We ran transition-state theory on RPBE//r²SCAN+rVV10 on the reaction O-H* + O-Ga(OH)2* → (O)2Ga(OH)* + H2O (condensation; following O-H* + GaMe3 → O-GaMe2* + CH4 and then O-GaMe2* + H2O → O-GaMe(OH)* + CH4 and then O-GaMe(OH)* + H2O → O-Ga(OH)2* + CH4; the grafted Ga is bonded to one O and one OH of the surface) on a-SiO₂ slab with a surface OH concentration of 4.1 per nm² (1.45 nm² cell) (remark: not checked against measurements; one patch of a glass that a learned potential made; the products lie above the transition state) and found that its log₁₀(k/s⁻¹) for barrier crossing at 100 °C is 7.0, its log₁₀(k/s⁻¹) for barrier crossing at 200 °C is 8.1, its log₁₀(k/s⁻¹) for barrier crossing at 300 °C is 8.9 and its log₁₀(k/s⁻¹) for barrier crossing at 400 °C is 9.4.